Crystal  Space group  Case  Theory  Remark  Result
C interstitial diffusion within the plane of the Σ3 (112)[1-10] symmetric tilt GB in CsCl-type RhAl  -  -  GGA-PBEsol  not checked against measurements  migration barrier (along [1-10]) 1.56 eV; migration barrier (along [11-1]) 1.58 eV; migration barrier in the easiest direction minus the bulk's 1.03 eV; migration barrier in the easiest direction minus the bulk's, plus the segregation energy -0.88 eV
Pbcn ZrO2 (111) slab in vacuum (5 cation layers)  -  indexed in a 5.0 × 5.6 × 5.2 Å basis, double-sided replacement of oxygen with NH, 2 per side per 48 Å² cell  r2SCAN+rVV10  not checked against measurements; the Pbcn crystal isn't quite a minimum; the bare film is only metastable; it may have no barrier to the lower form; only metastable  energy change from the bare film (per O replaced by NH, taking up NH3 and giving off H2O, negative if favorable) 1.214 eV
Mo(Cr) Σ3 (112)/[1-10] symmetric tilt grain boundary, bcc Mo host with Cr at the boundary  -  area per solute atom of 0.73 nm²  GGA-PBEsol  only its sign in r2SCAN was checked against measurements  Rice-Wang change in the work of separation per solute atom (negative if embrittling) (solute at its most stable site on either fracture surface) 0.20 eV
the reaction 5 Mo(C6H6)2(g) + 3 SiHCl3(g) + 3 H2(g) → Mo5Si3(s) + 10 C6H6(g) + 9 HCl(g)  -  -  optB88-vdW//rev-vdW-DF2  this method missed its lab check, putting depositions too far uphill  electronic reaction energy -3.38 eV; reaction free energy with each gas at 1 bar (200 °C) -9.20 eV; reaction free energy with each gas at 1 bar (300 °C) -10.41 eV; reaction free energy with each gas at 1 bar (400 °C) -11.60 eV
Ir(111) (clean surface)  -  surface Ir atom (bonded to H and 9 Ir; level with the adsorbate-free surface's top heavy atom; one of 2 alike) beside reacted dicobalt hexacarbonyl tert-butylacetylene (split into C10H9Co2O4 (on Ir), 2 × CO (on Ir) and H (on Ir)), surface coverage 0.63 nm⁻²  r2SCAN ΔSCF on r2SCAN+rVV10 geometries  its lab check passed, but had no case like this; other products may be lower  core-level Ir 4f7/2 binding energy (from the Fermi level, calibrated to one measured line) 60.33 eV; core-level Ir 4f7/2 binding-energy shift (relative to the substrate's own line) -0.48 eV; initial-state part of the Ir 4f7/2 shift (relative to the substrate's own line) -0.49 eV; final-state (screening) part of the Ir 4f7/2 shift (relative to the substrate's own line) 0.01 eV
N adsorbed on free-standing monolayer 1T-PtS2  -  -  rev-vdW-DF2  -  most stable charge with Fermi level in mid gap 0.00 e
gaseous SO2H2  -  name: dihydridodioxosulfur  G0W0@ωB97X-D3(BJ)//ωB97X-D3(BJ)  -  binding energy of occupied level 1 (counted from the highest, with levels of like energy grouped) 12.3 eV; binding energy of occupied level 2 (counted from the highest, with levels of like energy grouped) 12.7 eV; binding energy of occupied level 3 (counted from the highest, with levels of like energy grouped) 13.3 eV; binding energy of occupied level 4 (counted from the highest, with levels of like energy grouped) 16.4 eV; binding energy of occupied level 5 (counted from the highest, with levels of like energy grouped) 17.5 eV; binding energy of occupied level 6 (counted from the highest, with levels of like energy grouped) 19.2 eV
a-InGaZnO4 (6.9 OH/nm²)  -  C atom (bonded to H and 2 C; C-C 1.38 to 1.45 Å) of intact adsorbed Pt(MeCp)Me3, surface coverage 0.86 nm⁻²  r2SCAN+rVV10  one small patch, and a learned potential made the glass; the surface is metastable, as it has a lower form; partly dissociated, with a bond stretched by over 18%; a bond of the surface opens  bond length C-H 1.09 Å; height above the adsorbate-free surface's top heavy atom 1.1 Å
regular O atom near the interface of Al2O3 on cation-terminated In0.5Ga0.5As(001)  -  1.5 Å into the amorphous Al2O3 from interface 2, the lower cation-terminated (001) face of In0.5Ga0.5As against Al2O3, total charge +1, reaction: H in a bond of the channel → H on the interface's O  r2SCAN meta-GGA  one path at one site in one model; the bonds that change differ from those named; the products have a lower arrangement; not checked against measurements  reverse barrier 1.55 eV; reaction energy (final less initial state) -0.65 eV
aqueous cleavage of the Si-Si bond of SiH2(NH2)-SiH3 (a cluster model of silicon-rich nitride) by water  -  neat H₂O, 3 added explicit H₂O, associative route other than the lowest-lying one located  r2SCAN-D4/SMD//B3LYP-D4  this method missed its lab check  Gibbs energy barrier at 25 °C (largest rise from the reactants or any minimum reached first) 73.2 kJ/mol
monoclinic Ga2O3  -  defect pair of a Zr-on-Ga substitution and a Ca-on-Ga substitution, charge +1, spin 1/2, on the Ga site with 6 O at a mean 2.00 Å and the Ga site with 6 O at a mean 2.00 Å, about C1 symmetry, nucleus: Ga with 4 O at 1.80 to 1.91 Å, 1.91 Å from the atom with the most spin  DD-PBE0 on HSE06 geometries  the isotropic part lacks core polarization  isotropic ⁶⁹Ga hyperfine coupling a -72.6 MHz; axial ⁶⁹Ga hyperfine coupling b (A∥ = a + 2b) 1.89 MHz
amorphous Ga-Zn oxide (Ga:Zn = 5:1)  -  Ga atom (bonded to 4 O at 1.82 to 1.90 Å), defect-free, quenched sample 6  LAK on r2SCAN geometries  such values missed their lab check; a learned potential made the glass  quadrupole coupling C_Q of ⁷¹Ga -13.4 MHz
GaP (space group F-43m) doped with 3.9×10²⁰ cm⁻³ O occupying 1.56% of the P sublattice  -  periodic dopants in charge state q = 0, undoped lattice parameters from r2SCAN, w/o SOC  r2SCAN meta-GGA  not checked against measurements  shift of the valence band edge on doping (aligned at the host's cores) -0.033 eV; spectral weight kept by the valence band edge 96 %; share of the valence band edge on O 0.4 %; shift of the conduction band edge on doping (aligned at the host's cores) 0.028 eV; spectral weight kept by the conduction band edge 96 %; share of the conduction band edge on O 0.1 %
(101) surface of α-cristobalite SiO2 with 4.9 NH2 groups per nm²  -  band of the C-C stretch of CH3 bonded to C (mixed with the N-C stretch of CH2 bonded to C and N; the lower in wavenumber of 2 such; 2 modes per cell) at the reacting site after the step N-H* + Hf(NEtMe)4 → N-Hf(NEtMe)3* + HNEtMe, in-plane cell area of 1.6 nm²  GGA-PBEsol  one of several forms of this termination; the product may have lower forms  mean length of the stretching bonds 1.526 Å
bare tetragonal W2N(001), of the β-Mo2N type  -  etch step HCl(g) → Cl (on 1 W) + H (on 1 W) (HCl splitting its H-Cl bond, starting over W and N), surface area of 1.46 nm² per cell  r2SCAN+rVV10  not checked against measurements; no saddle was found; the surface is metastable, as it has a lower form  activation barrier (from the start of the path) 0.00 eV
phosphorus on Mo sites in the tetragonal MoSi2(110) / Ti-terminated TiN(111) coincidence interface  -  on the most strongly compressed Mo site, 0.71 nm²/solute, 4:9 matched surface cells, rotated 0.1°, TiN strained by 0.9%/0.6%  r2SCAN meta-GGA  not checked against measurements; an idealized interface, with no sites tried inside the TiN  segregation energy from a substitutional site in bulk MoSi2 (negative if bound) -0.50 eV
single sodium atom on the TiN(111) surface capped by a full NH monolayer at the lattice sites of the next nitrogen layer  -  -  RPBE  the same calculation in r2SCAN+rVV10 missed its lab check on barriers; an idealized termination  hopping diffusion barrier in the easiest direction 0.249 eV
homogeneous gas-phase protolytic reaction between WCl4F and HF producing WCl3F2 and HCl  -  -  CCSD(T)//ωB97X-D3(BJ)  the same calculation in ωB97M-V missed its lab check on activation energies; strong spin-orbit coupling is left out; its basis overbinds saddles with such heavy atoms, so the barrier is probably too low  activation enthalpy at 298 K (from separated reactants, doublet path) 3.2 kJ/mol
zincblende InP  F-43m  defect pair of a P-on-In antisite and a Cd-on-In substitution, charge -1, atom: P with 3 P at 2.21 to 2.26 Å, part of the defect  r2SCAN ΔSCF  such values missed their lab check, which had only other elements; one k-point can split like atoms by about 0.3 eV  core-level P 2p binding-energy shift (relative to the perfect crystal) 1.38 eV; initial-state part of the P 2p shift (relative to the perfect crystal) 1.21 eV; final-state (screening) part of the P 2p shift (relative to the perfect crystal) 0.17 eV
hydroxylated cubic bixbyite In2O3(111) with 3.4 bridging OH groups per nm²  -  reaction OH* + tBuOH → OtBu* + H2O (surface group's replacement), A = 1.78 nm² per surface cell  r2SCAN+rVV10  the product isn't quite the equation's  zero-point correction to the reaction energy (from the separated reactants to the separated products) -0.08 eV
SiH2I2 adsorbed on Si-terminated Mo3Si(110) precovered with 5.9 I per nm²  -  1.35 nm² cell  rev-vdW-DF2  -  I-Si bond length within the adsorbate 2.46 Å; Si-H bond length within the adsorbate 1.49 Å
amorphous HfO2 with 6.7 OH per nm²  -  band of the antisymmetric Hf-O stretch of OH bonded to two Hf (the lower in wavenumber of 2 such; one mode per cell) at the reacting site before the step O-HfCl3* + H2O → O-HfCl2(OH)* + HCl (earlier: HfCl4 binds at O-H and loses Cl as HCl), 1.2 nm² cell  r2SCAN+rVV10  not checked against measurements; one small patch, and a learned potential made the glass  infrared intensity (per cell, field normal to the surface) 26 km/mol
gaseous Rh(CH3C(O)O)Cl2  -  -  r2SCAN-D4//ωB97X-D3(BJ)  -  energy of the singlet relative to the triplet 41.3 kJ/mol
Nb2N  P-31m  In diffusion by exchange with a vacancy, substituting for Nb, as a complex with a vacant Nb site  PBEsol on r2SCAN geometries  not checked against measurements; activation energies built on it missed their lab check  migration barrier (within the (001) plane) 3.38 eV; upper bound on the migration barrier (in all three dimensions) 3.77 eV; top of the highest hop in which the guest moves (above the lowest guest-vacancy pair) 0.92 eV
manganese substituted for silicon at the (011) twin boundary in MnP-structured NiSi  -  segregant areal density 1.51 nm^-2  LDA + Landauer transport  the same calculation in r2SCAN missed its lab check on pure metals' clean boundaries; the solute hardly binds there; the solute's site lies off the boundary plane; what a magnetic solute adds depends strongly on the functional; may not be converged  specific resistance of one spin channel alone (spin up) 4.39 fΩ m²; specific resistance of one spin channel alone (spin down) 4.17 fΩ m²
attack of acetic acid on the Si-N bond of the silicon nitride model cluster SiF3-N(SiH3)2 in aqueous solution, cleaving that bond  -  3 additional explicit H₂O, etchant at 1 mol L⁻¹, associative reaction path  ωB97M-V/SMD//B3LYP-D4  this method missed its lab check; another of the molecules may react from a side branch more easily; ωB97M-V's Si-N barriers are far below those from measured etch rates  Gibbs energy barrier at 25 °C (largest rise from the reactants or any minimum reached first) 47.1 kJ/mol; log10 of the Eyring rate per bond in s⁻¹ (25 °C, 1 mol/L of etchant) 4.5; log10 of the second-order Eyring rate constant per bond in L mol⁻¹ s⁻¹ (25 °C, dilute limit) 4.5
a-Y2O3  -  one triplet O2 molecule, at the bottleneck of one simulation cell, centered 1.78 Å from the nearest atom of the unperturbed glass, shortest guest–host contact O···O 2.12 Å  PBE0-D3(BJ) on r2SCAN+rVV10 geometries  not checked against measurements; a learned potential made the glass; bonds of the glass change; the search can miss sites where the gas takes an electron or reacts; for the intact gas, which may also react with the glass; the gas reacts beyond the saddle; the gas is partly an ion, which semilocal DFT favours; some of the gas's spin passes to the glass; a lower path may be missing; the top is approximate, as no saddle converged  barrier to permeation (highest point of the easiest path through the glass, relative to the free gas) 3.49 eV
amorphous Ga-Zn oxide (Ga:Zn = 1:2)  -  O atom (of a hydroxyl; neighbours Ga at 1.87 Å (which has 4 O), Zn at 2.08 Å (4 O), Zn at 2.20 Å (4 O); H at 0.974 Å; 0.97 Å from the defect) at interstitial H (charge +1; as a hydroxyl; nearest metals Zn at 2.5 Å, Ga at 2.5 Å, Zn at 2.6 Å, Zn at 2.9 Å and Zn at 3.1 Å), 1 eV broadening, energy scale calibrated to ZnO's measured peak  r2SCAN with a full core hole  such values missed their lab check; a learned potential made the glass  onset of the O K-edge absorption (where the cross-section reaches 0.25 Mb) 534.17 eV; centroid of the O K-edge absorption (over 528 to 548 eV) 539.39 eV; peak energy of the O K-edge absorption (1st of 2 peaks) 536.8 eV; peak energy of the O K-edge absorption (2nd of 2 peaks) 539.3 eV
W–O bond cleavage in WO2(OH)-OWO2OH (WO3 cluster model) by HO2⁻ in aqueous solution with the anion's O–O bond left intact  -  with 3 more explicit water molecules and 1 mol dm⁻³ etchant, entering group attaches to the metal first, not the most favourable route found  ωB97M-V/SMD//B3LYP-D4  this method missed its lab check; the metal has fewer neighbors than in many solids, so may react far more easily than its film; the metal may hold too few waters; ωB97M-V's barriers on metals are below measured ones; forms with a further bridge, which can be much lower, were left out  Gibbs energy barrier at 25 °C (largest rise from the reactants or any minimum reached first) 51.4 kJ/mol
a-Al2SiO5  -  reaction Al-O + HCl → Al-Cl + H-O of one molecule with one Al-O bond, one typical site: 1.81 Å bond, attacked Al with 4 O neighbors, leaving O with 1 Si and 2 Al neighbors, angles to the bond 112° and 122°  PBE0-D3(BJ) on r2SCAN+rVV10 geometries  barely checked against measurements; a learned potential made the glass; other bonds change too; probably about 0.2 eV too low, to judge by coupled cluster on molecules; the search is unsure in glasses with a metal; includes the molecule's move from another atom, where it may react more easily  activation barrier (from the molecule's lowest state beside the bond) 2.10 eV
elementary step Ru(cyclo-CH2CHCHCHCHCH)(CO)3* → Ru(CO)3* + cyclo-CH2CHCHCHCHCH* on RuAl(110) (Al/Ru-terminated)  -  -  harmonic transition-state theory on rev-vdW-DF2  this method missed its lab check on barriers; an earlier saddle may be higher  log10 of the backward rate constant in s⁻¹ (300 °C, per site at unit coverages) 5.5
MoP  P-6m2  free-standing 1.13 nm thick (11-20) film, 7 atomic layers, with 5.6 Cl atoms/nm² adsorbed in an ordered layer on the top face, 300 K, current along [1-100]  PBEsol on rescaled r2SCAN geometries  not checked against measurements; functionals differ widely on its moments; the adsorbed atoms are so close that they probably repel and overlap; for the clean film: very sensitive to the Fermi level  ratio to the clean film's ballistic conductance (along the same crystal direction) 1.44